tetragonal As2 Ge1 Mg1 in I-42d, No. 122 by r²SCAN => density 4.16 g/cm³, energy above competing phases 8 meV/atom, cohesive energy 3.19 eV/atom
rhombohedral Ca1 Y1 in R-3m, No. 166 by optB86b-vdW => density 3.05 g/cm³, energy above competing phases 50 meV/atom, states at Fermi level 1.89 per eV per atom
LiPtGe in P63/mmc by r2SCAN+rVV10 => density 10.42 g/cm³, energy above competing phases 18 meV/atom, cohesive energy 4.54 eV/atom, states at Fermi level 0.30 per eV per atom
rhombohedral Nb7 O21 Sr6 in R-3, No. 148 by r²SCAN => density 5.54 g/cm³, energy above competing phases 4 meV/atom, cohesive energy 6.52 eV/atom, states at Fermi level 0.22 per eV per atom